Computed values

We ran DD-PBE0 on HSE06 geometries on the La_Hf–F_O center in ferroelectric orthorhombic hafnium dioxide (charge -1, spin 1/2, on the O site with 3 Hf at a mean 2.10 Å, about C1 symmetry, nucleus: La with 7 O at 2.20 to 2.77 Å and 1 F at 2.47 Å, part of the defect, 3.82 Å from the atom with the most spin) (remark: hardly checked against measurements for such a metal; this charge is never the stable one; the electron may be partly the host's own; the isotropic part lacks core polarization) and found that its A_iso(¹³⁹La) is 2.76 MHz and its anisotropic HF constant b of ¹³⁹La (defined by A∥ = a + 2b) is 0.82 MHz. We ran r²SCAN on polar Pca2₁ Hf0.5Zr0.5O2 containing Sr on 6.25% of cation sites together with compensating O-site vacancies on 3.12% of O sites (film orientation (001), biaxial strain -2%, one Hf15Zr15Sr2O62 SQS, switching path: uniform, polar ↔ spacer layer swap) (remark: the same calculation in r2SCAN+rVV10 missed its lab check; real films switch at far lower fields) and found that its theoretical intrinsic coercivity from the steepest slope of the polarization-reversal path, forward is 7.3 MV/cm and its ideal coercive field from the steepest point of the switching energy profile, backward is 1.5 MV/cm. We ran r2SCAN molecular dynamics on a recoiling P atom in InP in F-43m (bonded to 4 In, 144-atom cell at 0 K, kicked along [-0.08 -1 -0.75], 33° from pointing at a bonded neighbour, on a line that passes 0.7 Å from the P atom 4.1 Å ahead, one trajectory after a recoil of 15.7 eV) and found that its PKA kinetic energy at t = 39.76 fs is 6.06 eV, its PKA kinetic energy at t = 57.42 fs is 1.98 eV, its PKA kinetic energy at t = 87.62 fs is 0.50 eV, its PKA kinetic energy at t = 131.04 fs is 0.11 eV, its PKA kinetic energy at t = 193.65 fs is 0.24 eV and its PKA kinetic energy at t = 292.79 fs is 0.40 eV. When the gas-phase oxidative addition Ru(Me-amd)2(CO) + CH3OH → RuH(Me-amd)2(CH3O)(CO) (Me-amd: N,N'-dimethylacetamidinate) is calculated with ωB97X-D3(BJ) (remark: the path may end in a higher isomer of the product), the distance in the product between the formerly bonded O and H atoms is 3.33 Å, the residual O···H Mayer bond order in the product after cleavage of that bond is 0.00, the new Ru–O bond length in the product is 2.01 Å, the BO_Mayer(Ru–O) of the new bond in the product is 0.69, the new Ru–H bond length in the product is 1.56 Å and the BO_Mayer(Ru–H) of the new bond in the product is 0.75. When an Ag_Si center in 4H-carborundum (4H polytype, charge -1, spin 1, on the hexagonal site of Si, about C3v symmetry, nucleus: Si with 4 C at 1.84 to 1.90 Å, 1.84 Å from the atom with the most spin, mean of 6 alike) is calculated with HSE06 (remark: the isotropic part lacks core polarization), the ²⁹Si principal hyperfine coupling constant (smallest in magnitude) is 7.59 MHz, the middle principal silicon-29 HFC value by magnitude is 8.48 MHz and the largest-magnitude principal value of the ²⁹Si hyperfine tensor is 8.70 MHz. When dissolved Ca in hafnium(IV) carbide (HfC) in Fm-3m, No. 225 (element-rich limits at μi = μi(pure element) or where a vacancy formation energy reaches zero, other compounds neglected) is calculated with PBEsol on r2SCAN geometries (remark: the same calculation in r2SCAN missed its lab check; this route is in doubt), the activation energy for Hf-vacancy-mediated diffusion at equilibrium under Hf-rich conditions, referenced to the most stable site is 11.78 eV and the equilibrium activation energy for diffusion by the Hf vacancy mechanism, relative to its most stable site (C-rich limit) is 10.56 eV. When a 3-atom niobium cluster on the bare (0001) face of β-Si3N4 (best structure from the search, no reaction with the substrate) is calculated with PBEsol (remark: the same calculation in r2SCAN+rVV10 missed its lab check; a much lower form may have been missed; the surface is metastable, as it has a lower form), the E_form per atom (vs. bulk metal) is 0.38 eV. When HCHO* dissociation to HCO* + H* on CH2CHCH2/Ru(0001) with 2.9 CH2CHCH2 species/nm² (periodic surface cell of 1.02 square nanometres) is calculated with RPBE//rev-vdW-DF2 (remark: an adsorbed state may be short-lived), the Ea,rev (from separately adsorbed products) is 0.43 eV. When a Ti_Mo center in molybdenite (molybdenum(IV) sulfide) in P63/mmc, No. 194 (total magnetic moment 0 μB for q = 0 and 1 μB for q = -1) is calculated with HISS (remark: such values missed their lab check), the relaxation energy in charge state 0, from the equilibrium geometry of charge state -1 is 0.03 eV, the Huang–Rhys factor for lattice relaxation after the charge-state change -1 → 0, evaluated in charge state 0 is 1.0, the effective harmonic phonon energy of the q = 0 potential energy curve in the 0/-1 configuration coordinate diagram is 27 meV, the relaxation energy in charge state -1, from the equilibrium geometry of charge state 0 is 0.02 eV, the Huang–Rhys factor for lattice relaxation after the charge-state change 0 → -1, evaluated in charge state -1 is 0.69 and the effective harmonic phonon energy of the q = -1 potential energy curve in the 0/-1 configuration coordinate diagram is 23 meV. We ran PBEsol on randomly placed Ti atoms on Rh sites in metallic rhodium (Rh) in Fm-3m, No. 225 (concentration of 2.9 per 100 host sites) and found that its atomic RMSD from ideal lattice sites is 0.02 Å and its max. principal strain vs. ideal crystal of equal volume, any cell, ±2 % points is 0.1 %. We ran HSE06-D3(BJ)//r2SCAN+rVV10 on the reaction O-GaEt2* + O3 → O-GaEt(CH2CH2-OOOH)* (oxidant's insertion; following O-H* + GaEt3 → O-GaEt2* + C2H6; the grafted Ga is bonded to one O and one OH of the surface) on hydroxylated β-Ga2O3(010), with 5.8 terminal OH and 5.8 bridging OH per nm² (1.37 nm² cell) (remark: not checked against measurements; an electron probably moves on adsorption; the surface has already gained unpaired spins) and found that its precursor-state adsorption energy before reaction (negative = bound) is -1.14 eV. When an In atom (neighbours O at 2.06, 2.07, 2.18 and 2.23 Å; H at 1.83 Å; nearest metal Zn at 3.22 Å; 1.83 Å from the defect) at an O vacancy holding one H (charge -1; as H on metal; the missing O was bonded to 3 In; nearest metals In at 1.8 Å, In at 2.0 Å, In at 3.0 Å, In at 3.5 Å and Zn at 3.5 Å) in amorphous In-Zn-O with In:Zn = 2:1 is calculated with r2SCAN ΔSCF (remark: not checked against measurements; a learned potential made the glass; it may ionize in a larger cell; metals trap two of the electrons, and in HSE06 such forms are almost never as stable as charge +1; includes a lasting rearrangement of the glass; without the cell's charged background, about 0.2 eV higher per unit of positive charge), the In 3d core-level shift (CLS) from the mean In binding energy in the pristine film is -0.11 eV. We ran HSE06 ΔSCF on r2SCAN geometries on the V_S–Nb_W center in tungstenite (tungsten(IV) sulfide) in P63/mmc, No. 194 (2H polytype, at the measured lattice, charge -1, atom: Nb with 5 S at 2.42 to 2.44 Å and 2 W at 3.05 Å, part of the defect) (remark: such values missed their lab check, which had only other elements) and found that its Nb 3d core-level shift with respect to Nb_W in the -1 charge state is 0.07 eV. When the reaction CH3CH(CH3)O* → CH3C(CH3)O* + H* on Si/Ti-terminated Ti5Si3(0001) is calculated with rev-vdW-DF2 (remark: this method missed its lab check; the program warned about an electronic state; the barrier may be too low, as DFT didn't follow the whole path), the barrier height from the adsorbed reactant to the transition state is 1.05 eV. When a surface O atom (bonded to H and Si, and to Al of the adsorbate; donating an H bond to O; 0.1 Å below the adsorbate-free surface's top heavy atom) beside intact adsorbed AlEt2Cl on α-cristobalite SiO2(101) surface with 4.9 single silanol groups per nm² (surface concentration Γ = 0.61 nm⁻²) is calculated with HSE06 ΔSCF on r2SCAN+rVV10 geometries (remark: its lab check passed, but had no case like this), the O 1s binding energy (referenced to the vacuum level of the adsorbate-free surface, calibrated to one measured line) is 539.54 eV and the O 1s CLS relative to the substrate component is 1.59 eV. When the V_C–As_C center in cubic diamond (carbon) (total magnetic moment 2 μB for q = +1 and 1 μB for q = 0) is calculated with HSE06 (remark: such values missed their lab check), the emission linewidth at 0 K for hole capture by the 0 charge state is 0.23 eV. We ran r2SCAN+rVV10//rev-vdW-DF2 on ZrCp2 adsorbed on Al-terminated D023-ZrAl3(110) (remark: the same calculation in rev-vdW-DF2 missed its lab check) and found that its formation energy (reference species: Zr(s), CH4(g), H2(g)) is 9.96 eV. When *CH3CH(CH3)OH → *CH3C(CH3)OH + *H over Pt(111) is calculated with rev-vdW-DF2 (remark: further bonds break past the saddle), the stretched C-H bond length in the TS geometry (bond breaking) is 1.92 Å, the magnitude of the TS imaginary frequency with the slab atoms held fixed is 189 cm⁻¹, the net Bader charge of the adsorbate at the transition state is 0.50 e and the zero-point energy correction to the forward activation energy is -0.21 eV. When the reaction ZrBr4* → Zr vacancy + ZrBr4(g) at a top Zr atom (originally bonded to 6 F) on β-ZrF4(-111) (1.80 nm² cell) is calculated with rev-vdW-DF2//r2SCAN+rVV10 (remark: not checked against measurements; a state may be metastable), the energy to desorb the etch product is 0.53 eV. When the etch step *Ta + *OH + HF(g) + HF(g) → *Ta-F + HF(g) + H2O(g) (HF turning OH into H2O, with a second HF as the proton's relay) on amorphous Ta2O5 with 4.7 OH per nm² (at a site with one Ta that starts bonded to O at 1.88, O at 1.89, O at 1.90, O at 1.91 and O at 2.05 Å, 1.27 nm² cell) is calculated with r2SCAN+rVV10 (remark: one patch of a glass that a learned potential made; the surface is metastable, as it has a lower form), the change in zero-point energy from the adsorbed reactant to the transition state is 0.03 eV, the zero-point correction to the barrier measured from the separated reactants is 0.17 eV, the ZPVE correction to ΔE_coads of the two molecules in the pre-reaction state is 0.15 eV and the zero-point contribution to ΔE_rxn from separated reactants to separated products is 0.04 eV. When an ordered monolayer of the alkyne C14H26 (R-C≡CH → RCC* + ½ H2, R = dodecyl) on unmodified nickel (111) (packing density 5.5 molecules/nm², 2 per supercell) is calculated with optB88-vdW on rev-vdW-DF2 geometries (remark: not checked against measurements), the grafting energy per molecule from the vapour onto the ungrafted surface (favourable when negative) is -3.03 eV. When an O atom (in CHO2; bonded to C, and to Ti of the surface; one of 2 alike) of the adsorbed product of the step OH* + HCOOH → O2CH* + H2O on hydroxylated anatase TiO2(001), with 4.7 terminal OH per nm² (coverage 0.78 per nm²) is calculated with HSE06 ΔSCF on r2SCAN+rVV10 geometries (remark: not checked against measurements; the real surface's full reconstruction is left out; the product may have lower forms), the O 1s BE shift (reference: O attached to C in HCOOH vapor) is -0.71 eV. We ran r2SCAN molecular dynamics on a recoiling B atom in boron nitride (BN) in F-43m, No. 216 (T = 0 K, 184 atoms, CN = 4 (N), initial velocity along [-1 0.15 0.55], 46° off the PKA→bonded neighbor vector, impact parameter b = 0.7 Å to N 2.9 Å ahead) (remark: not checked against measurements; from the kinematics of one head-on collision with a free atom) and found that its minimum incident Xe ion energy to transfer the threshold displacement energy (any surviving defect) is 331 eV and its E_min of electrons to transfer Ed (any surviving defect) is 343 keV. When scandium-doped o-Hf0.75Zr0.25O2 (Pbcn), dopant content 12.5% of cation sites, compensating oxygen-vacancy content 3.12% of oxygen sites (stress-free, Hf21Zr7Sc4O62 SQS supercell, one configuration) is calculated with PBEsol (remark: not checked against measurements), the minimum pseudocubic lattice parameter is 4.950 Å, the intermediate pseudo-cubic cell parameter is 5.200 Å and the longest cell edge in the pseudocubic setting is 5.642 Å.